First-principles data

According to r²SCAN, an In atom (bonded to 5 O at 2.05 to 2.26 Å) in amorphous InGaZnO4 (cooled at 3 K/ps) (defect-free, quenched sample 3) (remark: such values missed their lab check, which had only other elements; a learned potential made the glass) has a ¹¹⁵In NQCC (C_Q) of 152 MHz and an EFG tensor asymmetry of 0.79.